{"formula": "Y2PbTe", "sg": "R-3m", "xc": "r²SCAN+rVV10", "energy of formation [eV/atom]": -1.21}